Zr4C3N in Pm-3m by r2SCAN => reflectance (450 nm) 36 %, reflectance (550 nm) 34 %, reflectance (633 nm) 35 %, reflectance (650 nm) 35 %
YMg5Rh6 in Cmmm by r2SCAN => reflectance (450 nm) 51 %, reflectance (550 nm) 56 %, reflectance (633 nm) 58 %, reflectance (650 nm) 58 %
TiVNi in P4/nmm by r2SCAN => reflectance (450 nm) 53 %, reflectance (550 nm) 54 %, reflectance (633 nm) 55 %, reflectance (650 nm) 55 %
YNiCu2 in Cmcm by r2SCAN => reflectance (450 nm) 54 %, reflectance (550 nm) 61 %, reflectance (633 nm) 58 %, reflectance (650 nm) 58 %
La2IrCu3 in Fmmm by r2SCAN => reflectance (450 nm) 51 %, reflectance (550 nm) 51 %, reflectance (633 nm) 54 %, reflectance (650 nm) 54 %
Ti3Rh2Pd2 in C2/m by r2SCAN => reflectance (450 nm) 55 %, reflectance (550 nm) 54 %, reflectance (633 nm) 52 %, reflectance (650 nm) 52 %
SrMgPt2Zn2 in P-3m1 by r2SCAN => reflectance (450 nm) 52 %, reflectance (550 nm) 63 %, reflectance (633 nm) 57 %, reflectance (650 nm) 59 %
Zr2Te in C2/m by r2SCAN => reflectance (450 nm) 52 %, reflectance (550 nm) 54 %, reflectance (633 nm) 52 %, reflectance (650 nm) 52 %
RaRh4O8 in R-3m by r2SCAN => reflectance (450 nm) 27 %, reflectance (550 nm) 19 %, reflectance (633 nm) 14 %, reflectance (650 nm) 14 %
La2Pd3AgZn4 in P-4m2 by r2SCAN => reflectance (450 nm) 51 %, reflectance (550 nm) 57 %, reflectance (633 nm) 59 %, reflectance (650 nm) 62 %
AgMgTe2 in Amm2 by r2SCAN+rVV10 => reflectance (450 nm) 19 %, reflectance (550 nm) 22 %, reflectance (633 nm) 38 %, reflectance (650 nm) 42 %
In5Ge in Cmmm by r2SCAN => reflectance (450 nm) 87 %, reflectance (550 nm) 87 %, reflectance (633 nm) 87 %, reflectance (650 nm) 87 %
LaPdAg2 in Cmcm by r2SCAN => reflectance (450 nm) 44 %, reflectance (550 nm) 48 %, reflectance (633 nm) 56 %, reflectance (650 nm) 57 %
Ti2Ni4Al3 in P-3m1 by r2SCAN => reflectance (450 nm) 50 %, reflectance (550 nm) 49 %, reflectance (633 nm) 48 %, reflectance (650 nm) 48 %
LaRh3SiB in Cmcm by r2SCAN => reflectance (450 nm) 48 %, reflectance (550 nm) 47 %, reflectance (633 nm) 52 %, reflectance (650 nm) 52 %
ScPdAuSn in F-43m by r2SCAN => reflectance (450 nm) 33 %, reflectance (550 nm) 53 %, reflectance (633 nm) 62 %, reflectance (650 nm) 65 %